C$_2$P$_4$O$_4$Se$_3$ (C2/c, No. 15) by SevenNet-0+D3(BJ) (machine-learned potential) => lowest optical phonon at the zone centre (negative if imaginary) -26.45 cm⁻¹
FeCoPd4Ni10 (C2/m), -0.5% uniaxial strain along [010] by PBEsol => magnetic moment 0.74 μB/atom